{"compound": "K2CuNbS4", "space_group": "Fddd", "method": "r2SCAN+rVV10", "r2SCAN-BTE κl ∥ a at 300 K [W/(m K)]": 1.61, "b-axis lattice thermal conductivity at 300 K from the Boltzmann transport equation with r2SCAN [W/(m K)]": 0.62, "lattice thermal conductivity κL in the c direction at 300 K from the phonon BTE with the r2SCAN functional [W/(m K)]": 0.48, "κ-weighted median phonon MFP (r2SCAN, BTE, 300 K) [nm]": 6.5, "average lattice thermal conductivity κL at 300 K without isotope scattering (Boltzmann transport equation, r2SCAN) [W/(m K)]": 0.91, "four-phonon contribution to the total scattering rate of heat-carrying phonons at 300 K (BTE, r2SCAN) [%]": 19.1}
{"compound": "Sc3AsTe3", "space_group": "P2_1/m", "method": "r2SCAN", "remark": "without scattering by electrons", "r2SCAN-BTE κl ∥ a at 300 K [W/(m K)]": 2.96, "b-axis lattice thermal conductivity at 300 K from the Boltzmann transport equation with r2SCAN [W/(m K)]": 5.64, "lattice thermal conductivity κL in the c direction at 300 K from the phonon BTE with the r2SCAN functional [W/(m K)]": 3.07, "average lattice thermal conductivity κL at 300 K without isotope scattering (Boltzmann transport equation, r2SCAN) [W/(m K)]": 3.96, "lattice thermal conductivity along the most conductive direction at 300 K (BTE, r2SCAN) [W/(m K)]": 5.64}
{"compound": "NbO(AsO4)", "space_group": "P4/n", "method": "r2SCAN", "r2SCAN-BTE κl ∥ a at 300 K [W/(m K)]": 10.86, "b-axis lattice thermal conductivity at 300 K from the Boltzmann transport equation with r2SCAN [W/(m K)]": 10.86, "lattice thermal conductivity κL in the c direction at 300 K from the phonon BTE with the r2SCAN functional [W/(m K)]": 5.81, "κ-weighted median phonon MFP (r2SCAN, BTE, 300 K) [nm]": 35.1, "average lattice thermal conductivity κL at 300 K without isotope scattering (Boltzmann transport equation, r2SCAN) [W/(m K)]": 9.19, "four-phonon contribution to the total scattering rate of heat-carrying phonons at 300 K (BTE, r2SCAN) [%]": 6.0}
{"compound": "Ag2CdSnTe3Se", "space_group": "Cm", "method": "r2SCAN+rVV10", "r2SCAN-BTE κl ∥ a at 300 K [W/(m K)]": 0.80, "b-axis lattice thermal conductivity at 300 K from the Boltzmann transport equation with r2SCAN [W/(m K)]": 0.78, "lattice thermal conductivity κL in the c direction at 300 K from the phonon BTE with the r2SCAN functional [W/(m K)]": 0.66, "κ-weighted median phonon MFP (r2SCAN, BTE, 300 K) [nm]": 15.0, "average lattice thermal conductivity κL at 300 K without isotope scattering (Boltzmann transport equation, r2SCAN) [W/(m K)]": 0.74, "4ph share of heat-carrying phonon scattering at T = 300 K in vdW-corrected r2SCAN [%]": 33.4}
{"compound": "BaGa2B2O7", "space_group": "Cmcm", "method": "r2SCAN", "r2SCAN-BTE κl ∥ a at 300 K [W/(m K)]": 3.32, "b-axis lattice thermal conductivity at 300 K from the Boltzmann transport equation with r2SCAN [W/(m K)]": 4.23, "lattice thermal conductivity κL in the c direction at 300 K from the phonon BTE with the r2SCAN functional [W/(m K)]": 4.77, "κ-weighted median phonon MFP (r2SCAN, BTE, 300 K) [nm]": 37.1, "average lattice thermal conductivity κL at 300 K without isotope scattering (Boltzmann transport equation, r2SCAN) [W/(m K)]": 4.15, "four-phonon contribution to the total scattering rate of heat-carrying phonons at 300 K (BTE, r2SCAN) [%]": 14.7}
{"compound": "lithium rhodium sulfide LiRhS2", "space_group": "P-3m1", "method": "r2SCAN", "r2SCAN-BTE κl ∥ a at 300 K [W/(m K)]": 14.57, "b-axis lattice thermal conductivity at 300 K from the Boltzmann transport equation with r2SCAN [W/(m K)]": 14.57, "lattice thermal conductivity κL in the c direction at 300 K from the phonon BTE with the r2SCAN functional [W/(m K)]": 1.79, "κ-weighted median phonon MFP (r2SCAN, BTE, 300 K) [nm]": 26.9, "average lattice thermal conductivity κL at 300 K without isotope scattering (Boltzmann transport equation, r2SCAN) [W/(m K)]": 10.42, "4-phonon to total scattering rate ratio τ_4ph⁻¹/τ_tot⁻¹ for heat-carrying modes at 300 K (r2SCAN) [%]": 12.9}
{"compound": "In2GeTe", "space_group": "I-42d", "method": "r2SCAN+rVV10", "r2SCAN-BTE κl ∥ a at 300 K [W/(m K)]": 5.61, "b-axis lattice thermal conductivity at 300 K from the Boltzmann transport equation with r2SCAN [W/(m K)]": 5.61, "lattice thermal conductivity κL in the c direction at 300 K from the phonon BTE with the r2SCAN functional [W/(m K)]": 4.88, "κ-weighted median phonon MFP (r2SCAN, BTE, 300 K) [nm]": 93.5, "average lattice thermal conductivity κL at 300 K without isotope scattering (Boltzmann transport equation, r2SCAN) [W/(m K)]": 5.43, "four-phonon contribution to the total scattering rate of heat-carrying phonons at 300 K (BTE, r2SCAN) [%]": 22.9}
{"compound": "Zn3WN4", "space_group": "Pmn21", "method": "r2SCAN", "r2SCAN-BTE κl ∥ a at 300 K [W/(m K)]": 36.85, "b-axis lattice thermal conductivity at 300 K from the Boltzmann transport equation with r2SCAN [W/(m K)]": 33.03, "lattice thermal conductivity κL in the c direction at 300 K from the phonon BTE with the r2SCAN functional [W/(m K)]": 41.21, "κ-weighted median phonon MFP (r2SCAN, BTE, 300 K) [nm]": 210.0, "average lattice thermal conductivity κL at 300 K without isotope scattering (Boltzmann transport equation, r2SCAN) [W/(m K)]": 42.03, "four-phonon contribution to the total scattering rate of heat-carrying phonons at 300 K (BTE, r2SCAN) [%]": 8.0}